DFT results

rev-vdW-DF2 predicts that Pd5Ag4Zn intermetallic (P4/mmm) has a density of states within about 0.2 eV of the Fermi level of 0.392 states/eV per atom. PBEsol predicts that FeRh4Si2 (iron rhodium silicide) (R-3m) has a density of states within about 0.2 eV of the Fermi level of 0.358 states/eV per atom, a spin polarisation near the Fermi level of -0.31 % and a largest spin moment on one atom of 3.077 μB. HSE06 gives the (110) surface of Zr5RuCo4 intermetallic (P4/mmm) (4.5 Å thick film) a density of states within about 0.2 eV of the Fermi level of 0.581 states/eV per atom and a largest spin moment on one atom of 1.678 μB. optPBE-vdW gives the (100) surface of ZrAgAl intermetallic (I4mm) (10.6 Å thick film) a density of states within about 0.2 eV of the Fermi level of 0.767 states/eV per atom. r2SCAN+rVV10 gives the (100) surface of NiAg2Cu4 intermetallic (I4mm) (6.9 Å thick film) a density of states within about 0.2 eV of the Fermi level of 0.429 states/eV per atom. TM predicts that the (100) surface of PuOs2Si2 (plutonium osmium silicide) (I4/mmm) (4.1 Å thick film) (remark: doubtful) has a density of states within about 0.2 eV of the Fermi level of 1.404 states/eV per atom, a spin polarisation near the Fermi level of 45.21 % and a largest spin moment on one atom of 4.952 μB. AM05 predicts that the (100) surface of NbSiSb (P4/nmm) (9.1 Å thick film) has a density of states within about 0.2 eV of the Fermi level of 0.558 states/eV per atom. PBEsol predicts that the (100) surface of KNi2Sb2P2 (Immm) (15.7 Å thick film) has a density of states within about 0.2 eV of the Fermi level of 0.466 states/eV per atom.